First-principles data

r2SCAN meta-GGA predicts that ZnMgCu7Ca3 (space group R-3m, rhombohedral) has a theoretical E_gap of 0.0 eV.